Calculated properties

compound, symmetry, system, functional, remark, result, experimental value
InS3Sc, P21/m, "free-standing 2D crystal, 2-layer-thick film", HSEsol, -, "theoretical direct gap E_g,dir 3.023 eV; harmonic average of the effective mass of holes over crystal directions 1.532 m0", -
TiNb2Ge6, C222, "neutral Ge vacancy (next to 5 Ge, 4 Nb and 1 Ti), 36-atom cell", HSE06 hybrid DFT, -, DOS near E_F (about ±0.4 eV) 0.303 states/eV per atom, -
AgCuScY, F-43m, -, rev-vdW-DF2, -, DOS near E_F (about ±0.2 eV) 0.710 states/eV per atom, -
InPt2Sc, -, "(110) slab, ~7 Å thick, outermost In replaced by Cd", HSE06 hybrid DFT, doubtful, electron work function 4.5 eV, -
SrGeF, R-3m, -, PET-MAD-S 1.6 (machine-learned potential), -, bulk modulus 60 GPa, -
aluminum oxide, C2/c, "(010) surface, slab thickness = 5.7 Å", r2SCAN+D3(BJ)-ATM, -, electron affinity 3.2 eV, Al2O3 (phase not stated): electron affinity = 1.35 eV
GaInSb2, Pm, "neutral missing antimony atom (VSb) (site 1 of 6), 24-atom cell, chemical potentials of the pure elements", N12, -, defect formation energy 2.2 eV, -
Cr3Si, Pm-3n, -, SCAN, -, DOS near E_F (about ±0.4 eV) 0.647 states/eV per atom, -
CdO4Zn3, Pm, "neutral missing cadmium atom (VCd) (site 1 of 2), 32-atom cell, chemical potentials of the pure elements", DFT (PBEsol), -, defect formation energy 4.5 eV, -
CdHg4Te5, I-4, "antimony-on-tellurium substitution (SbTe) (next to 4 Hg), sublattice concentration 1/15", rVV10, doubtful, total spin magnetic moment of the cell 0.493 μ_B; maximum local spin moment 0.040 μ_B, -
1T-niobium ditelluride, -, -, HISS, -, DOS near E_F (about ±0.2 eV) 0.504 states/eV per atom; mean carrier speed at the Fermi energy 5.731 10⁵ m/s, -
Ba3AsClBr2, P4/mmm, -, DFT-LDA, -, volume per atom 37 Å³ per atom, -
CaGa4O7, C2/c, "carbon-on-oxygen substitution (CO) (site 1 of 4), sublattice concentration 1/14", r2SCAN meta-GGA, -, total spin magnetic moment of the cell 2 μ_B; maximum local spin moment 1.088 μ_B, -
ramsdellite titanium dioxide, -, "cerium-on-titanium substitution (CeTi), sublattice concentration 1/8", GAM, -, substitutional energy 0.1 eV, -
Hf2RhZn, P4/mmm, -, r2SCAN meta-GGA, -, DOS near E_F (about ±0.2 eV) 0.545 states/eV per atom; mean carrier speed at the Fermi energy 4.526 10⁵ m/s, -
lithium ozonide, Imm2, "(100) surface, slab thickness = 5.4 Å", r2SCAN meta-GGA, -, E_surf 0.2 J/m², -